DFT results

[LAK on r2SCAN geometries] amorphous indium gallium zinc oxide with an atomic ratio of In:Ga:Zn = 1:3:6, Zn atom (bonded to 4 O; 3.07 Å from the defect) at an O vacancy holding two H (charge +2; as one H on metal and a hydroxyl; the missing O was bonded to 1 In, 1 Ga and 2 Zn; nearest metals Ga at 1.9 Å, Zn at 2.0 Å, Zn at 2.2 Å, In at 3.1 Å and Ga at 3.5 Å) (remark: such values missed their lab check; a learned potential made the glass): C_Q (e²qQ/h) of ⁶⁷Zn = -14.6 MHz
[LAK on r2SCAN geometries] amorphous InGaZnO4 of low density (4.75 g/cm³), Zn atom (bonded to 4 O; 3.99 Å from the defect) at an O vacancy (charge +2; the missing O was bonded to 2 In and 1 Ga; nearest metals In at 2.1 Å, In at 2.3 Å, Ga at 2.7 Å, Ga at 3.3 Å and Ga at 3.9 Å) (remark: such values missed their lab check; a learned potential made the glass): C_Q (e²qQ/h) of ⁶⁷Zn = 22.9 MHz
[HSE06 on r2SCAN geometries] amorphous indium gallium zinc oxide with an atomic ratio of In:Ga:Zn = 1:1:4, Zn atom (bonded to 5 O at 1.97 to 2.36 Å), undefected host, quenched structure no. 4 (remark: such values missed their lab check; a learned potential made the glass): C_Q (e²qQ/h) of ⁶⁷Zn = 27.2 MHz
[LAK on r2SCAN geometries] amorphous indium gallium zinc oxide with an atomic ratio of In:Ga:Zn = 2:1:1, Zn atom (bonded to 4 O; 3.56 Å from the defect) at an O vacancy (charge +2; the missing O was bonded to 2 In, 1 Ga and 1 Zn; nearest metals Zn at 2.2 Å, Ga at 2.4 Å, In at 2.4 Å, In at 2.6 Å and Zn at 3.5 Å) (remark: such values missed their lab check; a learned potential made the glass): C_Q (e²qQ/h) of ⁶⁷Zn = -19.6 MHz
[DFT-r2SCAN] amorphous oxide of In and Zn in the atomic ratio 1:3, Zn atom (bonded to 4 O at 1.88 to 2.10 Å), undefected host, quenched structure no. 3 (remark: such values missed their lab check; a learned potential made the glass): C_Q (e²qQ/h) of ⁶⁷Zn = -24.9 MHz, electric-field-gradient (EFG) asymmetry η = 0.49
[HSE06 on r2SCAN geometries] amorphous oxide of In and Zn in the atomic ratio 1:5, Zn atom (bonded to 5 O; 3.90 Å from the defect) at an O vacancy (charge +2; the missing O was bonded to 2 In and 2 Zn; nearest metals In at 1.8 Å, Zn at 2.2 Å, Zn at 2.5 Å, In at 2.9 Å and Zn at 3.2 Å) (remark: such values missed their lab check; a learned potential made the glass): C_Q (e²qQ/h) of ⁶⁷Zn = -17.4 MHz
[DFT-r2SCAN] amorphous indium gallium zinc oxide with an atomic ratio of In:Ga:Zn = 2:1:2, Zn atom (bonded to 4 O; 3.73 Å from the defect) at interstitial H (charge +1; as a hydroxyl; nearest metals Zn at 2.4 Å, Zn at 2.5 Å, In at 2.8 Å, Ga at 3.0 Å and In at 3.1 Å) (remark: such values missed their lab check; a learned potential made the glass): C_Q (e²qQ/h) of ⁶⁷Zn = -22.2 MHz, electric-field-gradient (EFG) asymmetry η = 0.77
[LAK on r2SCAN geometries] amorphous In-Ga-Zn oxide (In:Ga:Zn = 3:1:2), Zn atom (bonded to 4 O at 1.88 to 2.17 Å), defect-free, quenched sample 5 (remark: such values missed their lab check; a learned potential made the glass): C_Q (e²qQ/h) of ⁶⁷Zn = 39.9 MHz
[DFT-r2SCAN] amorphous indium gallium zinc oxide with an atomic ratio of In:Ga:Zn = 1:3:2, Zn atom (bonded to 5 O; to 4 O without the defect; 3.58 Å from the defect) at an O vacancy holding two H (charge +2; as one H on metal and a hydroxyl; the missing O was bonded to 1 Ga and 3 Zn; nearest metals Ga at 1.7 Å, Zn at 2.1 Å, Zn at 2.2 Å, Zn at 2.7 Å and Ga at 3.0 Å) (remark: such values missed their lab check; a learned potential made the glass; includes a lasting rearrangement of the glass): C_Q (e²qQ/h) of ⁶⁷Zn = 23.5 MHz, electric-field-gradient (EFG) asymmetry η = 0.78
[HSE06 on r2SCAN geometries] amorphous indium gallium zinc oxide with an atomic ratio of In:Ga:Zn = 5:1:3, Zn atom (bonded to 4 O; 3.95 Å from the defect) at an O vacancy holding two H (charge +2; as one H on metal and a hydroxyl; the missing O was bonded to 3 In and 1 Ga; nearest metals Ga at 1.8 Å, In at 2.3 Å, In at 2.3 Å, In at 2.3 Å and In at 3.5 Å) (remark: such values missed their lab check; a learned potential made the glass): C_Q (e²qQ/h) of ⁶⁷Zn = 23.2 MHz